First-principles data

r2SCAN predicts that an O atom (bonded to 1 In, 1 Ga and 1 Zn; to 1 In, 1 Ga and 2 Zn without the defect; 2.98 Å from the defect) at an O vacancy (charge +2; the missing O was bonded to 2 In and 1 Ga; nearest metals In at 2.4 Å, In at 2.5 Å, Ga at 2.9 Å, Ga at 3.0 Å and Zn at 3.1 Å) in amorphous InGaZnO4 of low density (5.53 g/cm³) (remark: not checked against measurements; a learned potential made the glass; without the cell's charged background, about 0.2 eV higher per unit of positive charge; with the core hole its sign may differ) has an initial-state chemical shift of the O 1s binding energy from its mean in the defect-free film of 0.25 eV and a change in the atom's initial-state O 1s binding energy on introducing the defect of 0.32 eV.